HSE06 run on chalcopyrite AlCuSe2 finished: computed band gap Eg = 2.30 eV [lab value: band gap 2.7 eV]